Calculated properties

amorphous InGaZnO_x (In/Ga/Zn molar ratio 2/3/1), O atom (bonded to 1 In, 1 Ga and 1 Zn at 1.85 to 2.11 Å), defect-free, melt-quenched sample 7 / r2SCAN meta-GGA (remark: such values missed their lab check; a learned potential made the glass) / ¹⁷O NMR quadrupolar coupling parameter C_Q: 3.91 MHz / quadrupolar asymmetry parameter ηQ: 0.47